Computed values

When Cs2CuInCl6 (cesium copper indium chloride) (space group Fm-3m, no. 225) is calculated with DFT-PBEsol, the formation energy is -1.43 eV/atom.